Simulation summary

With ωB97M-V/SMD//B3LYP-D4, we obtain for the aqueous cleavage of the B-F bond of [B(OH)F2-F]⁻ by water (helped by HF) (3 further explicit waters, etchant at 1 mol/L, an alternative to the lowest path found, direct path with no adduct) (remark: this method missed its lab check) a Δ‡G at 25 °C (greatest increase from the reactants or any preceding local minimum) of 90.2 kJ/mol.

With r2SCAN-D4/SMD//B3LYP-D4, we obtain for the aqueous cleavage of the Si-Si bond of Si(OH)3-SiH3 (a cluster model of silicon) by F⁻ (4 further explicit waters, etchant at 1 mol/L, associative path) (remark: this method missed its lab check) a Δ‡G at 25 °C (greatest increase from the reactants or any preceding local minimum) of 40.8 kJ/mol and a log10 k (Eyring, per bond, k in s⁻¹, 25 °C, 1 M etchant) of 5.6.

With ωB97M-V/C-PCM//B3LYP-D4, we obtain for the aqueous cleavage of the Si-O bond of Si(OH)3-OSO2OH (a cluster model of SiO2 in sulfuric acid) by OH⁻ (3 additional explicit waters, etchant concentration 1 mol/L, associative mechanism, alternative to the lowest-energy path located) (remark: this method missed its lab check) a Δ‡G at 25 °C (greatest increase from the reactants or any preceding local minimum) of 59.7 kJ/mol.

With ωB97M-V/C-PCM//B3LYP-D4, we obtain for the aqueous cleavage of the Si-H bond of Si(GeH3)(SiH3)(OH)-H (a cluster model of SiGe) by OH⁻ (3 further explicit waters, etchant at 1 mol/L, associative path) (remark: this method missed its lab check) a Δ‡G at 25 °C (greatest increase from the reactants or any preceding local minimum) of 47.7 kJ/mol and a log10 k (Eyring, per bond, k in s⁻¹, 25 °C, 1 M etchant) of 4.4.

Calculations on the aqueous cleavage of the Si-O bond of Si(CH3)2-O in the ring Si(CH3)2O(SiH2O)2 (a cluster model of a low-k organosilicate) by water (3 additional explicit water molecules, pure water, direct pathway without an adduct) with PBE0-D3(BJ)/SMD//B3LYP-D4 (remark: this method missed its lab check) yield a Δ‡G at 25 °C (greatest increase from the reactants or any preceding local minimum) of 130.7 kJ/mol and a log10 of the per-bond transition state theory rate in s⁻¹ at 25 °C in pure H2O of -10.1.

Calculations on the aqueous cleavage of the Ge-H bond of GeH(GeH3)2-H (a cluster model of germanium) by water (helped by NH3) (extra explicit H2O: 3, etchant: 1 mol/L, pathway: direct, no adduct) with r2SCAN-D4/SMD//B3LYP-D4 (remark: this method missed its lab check; ωB97M-V's barriers for Ge and SiGe are far above those from measured etch rates) yield a Δ‡G at 25 °C (greatest increase from the reactants or any preceding local minimum) of 128.1 kJ/mol and a log10 k (Eyring, per bond, k in s⁻¹, 25 °C, 1 M etchant) of -9.6.

Calculations on the aqueous cleavage of the Si-N bond of Si(NH2)3-NH2 (a cluster model of silicon nitride) by HF2⁻ (3 further explicit waters, etchant at 1 mol/L, an alternative to the lowest path found, associative path) with DLPNO-CCSD(T)/CBS//B3LYP-D4 plus ωB97M-V/SMD solvation (remark: this method missed its lab check; ωB97M-V's Si-N barriers are far below those from measured etch rates) yield a Δ‡G at 25 °C (greatest increase from the reactants or any preceding local minimum) of 48.4 kJ/mol.

With PBE0-D3(BJ)/SMD//B3LYP-D4, we obtain for Ge-O bond breaking by H3PO4(aq) in GeO2 modeled as a Ge(OH)3-OGeH3 cluster (extra explicit waters: 3, etchant: 1 M, mechanism: associative) (remark: this method missed its lab check) a Δ‡G at 25 °C (greatest increase from the reactants or any preceding local minimum) of 35.4 kJ/mol and a log10 k (Eyring, per bond, k in s⁻¹, 25 °C, 1 M etchant) of 6.6.

Calculations on the aqueous cleavage of the Si-O bond of SiF-O at a corner of the cube Si8O12, whose other corners bear H (a cluster model of SiO2) by H3PO4 (extra explicit waters: 3, etchant: 1 M, mechanism: associative) with PBE0-D3(BJ)/SMD//B3LYP-D4 (remark: this method missed its lab check) yield a Δ‡G at 25 °C (greatest increase from the reactants or any preceding local minimum) of 70.7 kJ/mol and a log10 k (Eyring, per bond, k in s⁻¹, 25 °C, 1 M etchant) of 0.4.

With ωB97M-V/SMD//B3LYP-D4, we obtain for the breaking of the gallium–oxygen bond by HF in water in the Ga(OH)2(H2O)–OSn(OH)3 cluster model of indium, gallium, zinc or tin oxide (for example IGZO or ITO) (3 additional explicit water molecules, 1 M etchant, pathway in which the metal first binds the incoming group) (remark: this method missed its lab check; the metal has fewer neighbors than in many solids, so may react far more easily than its film; the metal may hold too few waters; ωB97M-V's barriers on metals are below measured ones; forms with a further bridge, which can be much lower, were left out) a Δ‡G at 25 °C (greatest increase from the reactants or any preceding local minimum) of 47.8 kJ/mol and a log10 k (Eyring, per bond, k in s⁻¹, 25 °C, 1 M etchant) of 4.4.

Calculations on the splitting of WO2(OH)-OWO2OH (WO3 model cluster) at the W–O bond by H2O2 (its O–O bond remaining unbroken) under aqueous conditions (3 additional explicit water molecules, 1 M etchant, pathway in which the metal first binds the incoming group) with r2SCAN-D4/SMD//B3LYP-D4 (remark: this method missed its lab check; a lower path may exist; the metal has fewer neighbors than in many solids, so may react far more easily than its film; the metal may hold too few waters; ωB97M-V's barriers on metals are below measured ones; forms with a further bridge, which can be much lower, were left out) yield a Δ‡G at 25 °C (greatest increase from the reactants or any preceding local minimum) of 49.9 kJ/mol and a log10 k (Eyring, per bond, k in s⁻¹, 25 °C, 1 M etchant) of 4.0.

Calculations on Si-H bond cleavage in SiH(GeH3)2-H (a cluster model of SiGe) by F⁻ in aqueous solution (extra explicit waters: 3, etchant: 1 M, mechanism: associative) with r2SCAN-D4/SMD//B3LYP-D4 (remark: this method missed its lab check) yield a Δ‡G at 25 °C (greatest increase from the reactants or any preceding local minimum) of 104.2 kJ/mol and a log10 k (Eyring, per bond, k in s⁻¹, 25 °C, 1 M etchant) of -5.5.

With LC-ωPBE-D3(BJ)/SMD//B3LYP-D4, we obtain for the aqueous cleavage of the Ti-O bond of Ti(OH)3-OSi(OH)3 (a cluster model of a silicate of Ti) by HCl (3 further explicit waters, etchant at 1 mol/L, its parts already together, a path on which the metal first binds the new group) (remark: this method missed its lab check; the metal has fewer neighbors than in many solids, so may react far more easily than its film; the metal may hold too few waters; ωB97M-V's barriers on metals are below measured ones; forms with a further bridge, which can be much lower, were left out) a Δ‡G at 25 °C (greatest increase from the reactants or any preceding local minimum) of 44.1 kJ/mol and a lg(k/s⁻¹) per bond from Eyring theory at 25 °C and c(preassociated etchant) = 1 mol/L of 5.1.

Calculations on the aqueous cleavage of the Si-H bond of SiH(GeH3)2-H (a cluster model of SiGe) by water (3 further explicit waters, in pure water, direct path with no adduct) with LC-ωPBE-D3(BJ)/SMD//B3LYP-D4 (remark: this method missed its lab check) yield a Δ‡G at 25 °C (greatest increase from the reactants or any preceding local minimum) of 131.1 kJ/mol and a log10 of the per-bond transition state theory rate in s⁻¹ at 25 °C in pure H2O of -10.2.

With r2SCAN-D4/SMD//B3LYP-D4, we obtain for the HF-aided aqueous reaction of water with the SiO2 model cluster Si(OH)2F-OSi(OH)3 that breaks the Si–O bond (3 additional explicit waters, etchant concentration 1 mol/L, associative mechanism, alternative to the lowest-energy path located) (remark: this method missed its lab check) a Δ‡G at 25 °C (greatest increase from the reactants or any preceding local minimum) of 75.0 kJ/mol.

With PBE0-D3(BJ)/SMD//B3LYP-D4, we obtain for Si-F hydrolysis of Si(OSiH3)3-F (fluorinated SiO2 cluster model, aqueous, NH3-assisted) (3 additional explicit waters, etchant concentration 1 mol/L, associative mechanism, alternative to the lowest-energy path located) (remark: this method missed its lab check) a Δ‡G at 25 °C (greatest increase from the reactants or any preceding local minimum) of 58.6 kJ/mol.